Calculated properties

Formula & Space group & Case & Theory & Remark & Result \\
\hline
MgZn4Se5 & I-4 & (100) surface, 18.0 Å film & HSE06 & - & theoretical minimum direct band gap 2.034 eV \\
trigonal HfNiAuAl & #164 & V$_{Al}^{0}$ defect (next to 6 Ni), 32-atom cell, from the pure elements & MS-PBEl & doubtful: it includes the strain energy of another functional's geometry & E$_{form}$ 3.6 eV \\
WMo3S7Te & Pm & Bi substituting for Mo (site 2 of 3), 1 in 12 & HSE06+D3(BJ) & doubtful & net μ$_{spin}$ per cell 1 μB \\
tetragonal MgTa$_{4}$Rh$_{5}$ & #123 & - & SevenNet-l3i5 (machine-learned potential) & - & volume 16 Å^3/atom \\
trigonal CsCrVCl$_{6}$ & #149 & v$_{Cl}^{0}$ defect, 27-atom cell & HISS & - & theoretical occupied-unoccupied gap 2.491 eV; net μ$_{spin}$ per cell 19 μB; largest atomic spin magnetic moment 3.590 μB \\
rhombohedral VZrCN & #166 & (11$\bar{2}$0) surface plane, 4.6 Å film & HSE06 & doubtful: it includes the strain energy of another functional's geometry & surface formation energy 2.7 J/m^2 \\
Fr4Na3AgS4 & C2/m & - & HSE06 & - & theoretical band gap 2.3 eV \\
Ni2In3 & P-3m1 & - & MS1 & - & DOS near E$_{F}$ (about ±0.4 eV) 0.342 states/eV per atom \\
monoclinic Cu$_{2}$BiF$_{8}$ & #12 & - & PBEsol+DMFT & - & theoretical band gap 0.0 eV \\
NiV2F12 & P-1 & sheet, 1 layer & r2SCAN+rVV10 & - & largest atomic spin magnetic moment 1.754 μB \\
tetragonal Co$_{4}$Pt & #87 & - & r2SCAN & - & total magnetic moment per atom 1.6 μ_B/atom \\
hexagonal Co$_{2}$AgAl & #187 & Mg$_{Ag}$ defect, 1 in 9 & PBEsol+DMFT & - & largest local d moment surviving at long times in the paramagnet 0.473 μB; max. d-shell μ$_{inst}$ 1.490 μB \\
hexagonal Hf$_{6}$RuGa$_{2}$ & #189 & - & HSE06 & - & DOS near E$_{F}$ (about ±0.4 eV) 0.728 states/eV per atom \\
monoclinic ordered InAs$_{0.6}$Sb$_{0.4}$ & #12 & - & MACE-MPA-0 (machine-learned potential) & - & G$_{VRH}$ 21.05 GPa; E$_{Hill}$ 55.75 GPa; polycrystalline Poisson's ratio ν (Hill average) 0.325; polycrystalline longitudinal sound velocity 3.455 km/s; S-wave velocity of the polycrystalline material 1.761 km/s; Debye temperature from elastic wave velocities 199.6 K \\
orthorhombic Ca$_{3}$Mg$_{2}$In$_{2}$ & #71 & - & HSE12s & - & theoretical band gap 0.0 eV \\
monoclinic K$_{2}$HgCl$_{4}$ & #12 & (010) surface plane, 8.3 Å film & PET-OMAD-S (machine-learned potential) & - & surface formation energy 0.1 J/m^2 \\
Nb2VMo & Fm-3m & (110) surface, 8.9 Å film & r2SCAN & - & work function Φ 4.6 eV \\
monoclinic Cu$_{2}$CdGeS$_{3}$Se & #8 & Bi$_{Cd}$ defect, 1 in 4 & LDA & doubtful: it includes the strain energy of another functional's geometry & energy of substitution 2.0 eV \\
rhombohedral Sc$_{3}$Ti$_{5}$N$_{8}$ & #166 & - & HISS & - & DOS near E$_{F}$ (about ±0.4 eV) 0.268 states/eV per atom \\
tetragonal SrGa$_{2}$S$_{4}$ & #97 & - & LDA & - & E$_{form}$ -1.4 eV atom⁻¹ \\
chalcopyrite CdGeP$_{2}$ & - & - & HSE06 & - & G$_{VRH}$ 40.12 GPa; E$_{Hill}$ 102.1 GPa; single-crystal elastic constant C11 114.3 GPa; single-crystal elastic constant C12 54.45 GPa; single-crystal elastic constant C13 58.10 GPa; single-crystal elastic constant C33 102.4 GPa \\
tetragonal RuRh$_{2}$Al$_{3}$ & #123 & H$_{i}^{0}$ defect, 24-atom cell, from the pure elements & PET-OMAD-S (machine-learned potential) & - & E$_{form}$ 0.4 eV \\
rhombohedral ordered Hf$_{0.25}$Ti$_{0.75}$S$_{2}$ & #166 & - & MACE-MPA-0 (machine-learned potential) & - & volume 21 Å^3/atom \\
MgCu2In & P63/mmc & neutral Cu vacancy, 32-atom cell & r2SCAN & - & DOS near E$_{F}$ (about ±0.4 eV) 0.305 states/eV per atom \\